DFT results

α-cristobalite SiO2(101) surface with 4.9 single silanol groups per nm², V atom (in Cl2HOV; bonded to O and 2 Cl, and to O of the surface) of the adsorbed product of the step O-VCl3* + H2O → O-VCl2(OH)* + HCl (earlier: VCl4 binds at O-H and loses Cl as HCl), adsorbed at an areal density of 0.61/nm²; r²SCAN on r²SCAN+rVV10 geometries (remark: the product may have lower forms); ground-state QTAIM charge of V 1.98 e; ground-state local spin moment of V 0.96 μB